Calculated properties

Calculations on As4 Ni3 Pd1 Ti2 Zr1 (Pm, no. 6) with r2SCAN (remark: metallic, and in good metals electrons carry most of the heat) yield a ratio of bulk to shear moduli (K/G) of 2.22, a longitudinal acoustic velocity of 5.57 km/s, a transverse sound velocity of 2.95 km/s, a Debye sound velocity v_D of 3.30 km/s, a Debye temperature of 393 K and a minimum phonon thermal conductivity of 1.0 W/m·K. With r2SCAN, we obtain for Hf4 Mo1 S1 (C2/m, no. 12) an interband ε_2 averaged over 800–2500 nm of 27. With r2SCAN, we obtain for LaTaSe3 (C2/m) a DOS at the Fermi level of 0.34 per eV per atom. Calculations on K3USb3Se8 (R-3m) with r²SCAN+rVV10 yield a m_h* (ab plane) of 4.8 m_e. Calculations on Am1 O4 V1 (Fddd, no. 70) with r2SCAN yield a VB1–VB2 splitting in the spin channel of the VBM of 0.05 eV. Calculations on O6 Rb1 Se2 Y1 (Pnma, no. 62) with HSE06 yield a theoretical VBM–CBM gap of 5.74 eV. Calculations on Al1 Nb4 Ru5 (P4/mmm, no. 123) with r2SCAN yield a spontaneous magnetization of 0.078 T and a DOS spin polarization at E_F of 1 %. Calculations on Co3 Fe2 (I4/mmm, no. 139) with r2SCAN yield a ⟨V_Bader⟩(Fe) of 10.8 Å3 and a ⟨V_Bader⟩(Co) of 11.6 Å3. Calculations on Be1 F6 Sn1 Tl2 (P1, no. 1) with r2SCAN yield a distance between the nearest beryllium and fluorine atoms of 1.52 Å, a distance between the nearest tin and fluorine atoms of 2.03 Å and a distance between the nearest thallium and fluorine atoms of 2.60 Å. With r2SCAN, we obtain for Co1 La1 Sc3 (Pm-3m, no. 221) a distance between the nearest scandium and cobalt atoms of 2.49 Å and a distance between the nearest lanthanum and scandium atoms of 3.52 Å. With r2SCAN, we obtain for low-temperature argyrodite Li6PS5I a ΔE(VB1–VB2) of 0.01 eV. Calculations on O8 Ru3 Sr2 (C2/m, no. 12) with r2SCAN yield an electric field gradient V_zz at Sr of -5.44 ×10²¹ V/m², a Sr quadrupolar asymmetry parameter η_Q of 0.50, an absolute value of eQV_zz/h at the strontium nucleus of 40.1 MHz and a highest-frequency Sr NQR line of 6.55 MHz. Calculations on Cr1 Mn1 S4 Tl2 (Fddd, no. 70) with r2SCAN yield an average spin moment per Mn atom including induced moments of 4.53 μB and an average spin moment per Cr atom including induced moments of 1.55 μB. With r2SCAN, we obtain for C2 Cr1 Y1 (P63/mmc, no. 194) an Im ε_inter at ħω = 3 eV of 11 and an Im ε_inter at ħω = 5 eV of 8.9. Calculations on Au1 Mg16 Zn12 (Cm, no. 8) with r2SCAN yield a ⟨V_Bader⟩(Mg) of 7.6 Å3, a ⟨V_Bader⟩(Au) of 38.1 Å3 and a ⟨V_Bader⟩(Zn) of 30.1 Å3. Calculations on RbNa2H3 (Immm) with r2SCAN yield an effective mass of electrons of 0.78 m_e.